Within hybrid DFT (HSE06), the (10-11) surface of AlB2-type TaB2 (P6/mmm) (8.3 Å film) (remark: doubtful: it includes the strain energy of another functional's geometry) is found to have a surface energy of 1.67 J/m².
Within DFT-PBEsol, ZnCuMg₄(100) (#97) (film thickness 9.8 Å) is found to have a surface energy of 1.05 J/m².